Calculated properties

formula	case	functional	remark	energy change on moving Dy from the film's middle to the site, negative if favorable [eV per Dy]
free-standing (-111) slab of monoclinic (P21/c) HfO2 with 6 cation layers	no surface passivation, Dy incorporated on Hf sites of the second cation layer from the top, 2 per 44 Å² cell along with 1 oxygen vacancy	one-shot HSE06 on r²SCAN+rVV10 orbitals and geometries	the same calculation in r2SCAN+rVV10 missed its lab check; includes a move of the O vacancy to the surface	-0.478